Compound & Symmetry & Case & Functional & Remark & Result \\
\hline
am-Ga$_{2}$O$_{3}$ & - & O atom (bonded to 3 Ga; 3.24 Å from the defect) at an O vacancy (charge +2; the missing O was bonded to 3 Ga; nearest metals Ga at 2.4 Å, Ga at 2.7 Å, Ga at 2.8 Å, Ga at 3.0 Å and Ga at 3.0 Å) & r²SCAN & not checked against measurements; a learned potential made the glass; without the cell's charged background, about 0.2 eV higher per unit of positive charge; with the core hole its sign may differ & initial-state O 1s core-level binding energy shift relative to the O average in the defect-free film 0.82 eV; initial-state O 1s core-level binding energy shift relative to the same atom in the defect-free structure -0.04 eV \\
bare Cu(100) surface & - & surface Cu atom (bonded to 8 Cu, and to C and In of the adsorbate; 0.2 Å above the adsorbate-free surface's top heavy atom; one of 2 alike) beside reacted InMe3 (split into CH3In (on Cu) and 2 × CH3 (on Cu)), adsorbed at a surface density of 0.99 × 10¹⁴ per cm² & r2SCAN+rVV10 & other products may be lower & Cu-Cu bond length (min) 2.43 Å; longest Cu-Cu bond distance 2.65 Å; Cu(surface)-C(adsorbate) bond distance 2.09 Å; Cu(surface)-In(adsorbate) bond distance 2.83 Å \\
sapphire (Al$_{2}$O$_{3}$) & - & C-Zn pair (CO–ZnAl), charge -1, spin 1, about C1 symmetry, nucleus: Al with 5 O at 1.86 to 1.99 Å and 1 C at 1.94 Å, 1.94 Å from the atom with the most spin & PBEsol on HSE06 geometries & - & ²⁷Al nuclear quadrupole coupling constant (NQCC) -9.25 MHz; atomic spin population (Voronoi partitioning) 0.053 electrons \\
O interstitial near the Al$_{2}$O$_{3}$/GaN(0001) interface & - & 2.2 Å into the GaN from interface 1, the Ga face, (0001), of GaN against Al2O3, bonded to 4 Ga at charge +2, bonded to 3 Ga at charge -2 & HSE & one site in one model; a metastable level; not converged with the cell's size; this method missed its lab check; includes rebonding & vertical charge transition level above the GaN VBM (charge -1 → -2) 4.06 eV; E$_{rel}$ (q: -1 → -2, after the vertical transition) 2.14 eV; vertical charge transition level above the GaN VBM (charge -2 → -1) 0.72 eV; E$_{rel}$ (q: -2 → -1, after the vertical transition) 1.21 eV; ΔQ between the relaxed geometries of charge states -1 and -2 6.5 amu^½ Å \\
pristine Pt(111) surface & - & reaction F* + BF2* → BF3 (ligand's removal by a reducing agent's fragment; following BF3 → BF2* + F*; the grafted B is bonded to one Pt of the surface), 1.07 nm² simulation cell & r2SCAN+rVV10 & its electronic state is in doubt & zero-point vibrational energy (ZPVE) correction to the reaction energy for forming the separated products 0.03 eV \\
the reaction SiBr2I* → SiBr2* + I* on Si-terminated Mo5Si3(110) & - & - & optB88-vdW//rev-vdW-DF2 & the same calculation in rev-vdW-DF2 missed its lab check; further bonds break past the saddle & activation energy from the adsorbed reactant 0.16 eV \\
monoclinic HfO2 & P21/c & Lu on Hf's site next to Si on Hf's site, charge -1, atom: Si with 4 O at 1.63 to 1.71 Å, part of the defect & r2SCAN ΔSCF & such values missed their lab check; the frozen core may make Si's shifts 10 to 20% too large & Si 2p core-level shift with respect to Si_Hf in the 0 charge state -0.34 eV; initial-state Si 2p binding-energy shift with respect to the Si_Hf defect with charge 0 -0.38 eV; core-hole screening contribution to the Si 2p binding-energy shift with respect to substitutional Si_Hf with charge 0 0.04 eV \\
hexagonal La$_{2}$O$_{3}$ & P-3m1 & Ti atom occupying a La lattice site (TiLa), charge 0, spin 1/2, about Cs symmetry, nucleus: Ti with 4 O at 1.91 to 2.03 Å, part of the defect and with the most spin & HSE & transition-metal guests' couplings missed their lab check; much of the isotropic part may be the PAW potential's error; the orbital term is left out, and may be large & isotropic hyperfine parameter a for ⁴⁷Ti 45.4 MHz \\